## RhSi (Pnma, #62), tungsten substituting for silicon (W_Si), rich limits set by the pure elements or spontaneous vacancies, ignoring other compounds
optB86b-vdW on r2SCAN geometries results
remark: not checked against measurements
heat of solution of bulk tungsten at the Rh-rich limit: 1.89 eV
heat of solution of bulk tungsten at the Si-rich limit: 3.46 eV